Calculated properties

Task: estimate the r²SCAN+DMFT at 600 K with a fixed double counting, paramagnetic, from the conductivity under 0.5 eV result for monoclinic Tb2Fe14Ga3C2 [C2/m].
Answer: DMFT plasma frequency from the optical conductivity below 0.5 eV 3.95 eV

Task: estimate the r²SCAN+DMFT at 600 K with no U on the anions and a fixed double counting, paramagnetic, from the conductivity under 0.5 eV result for monoclinic CoTi2Te4 [C2/m].
Answer: DMFT plasma frequency from the optical conductivity below 0.5 eV 2.38 eV

Task: estimate the PBEsol+DMFT at 600 K with no U on the anions, paramagnetic, from the conductivity under 0.5 eV result for K2NiF4-type Sr2CoO4.
Answer: DMFT plasma frequency from the optical conductivity below 0.5 eV 2.50 eV

Task: estimate the r²SCAN+DMFT at 600 K with a fixed double counting, paramagnetic, from the conductivity under 0.5 eV result for Tb2FeCo2 [Cmce] (double counting: fixed, bands: r2scan, kelvin: 600, wavelength: 5000).
Answer: DMFT plasma frequency from the optical conductivity below 0.5 eV 3.97 eV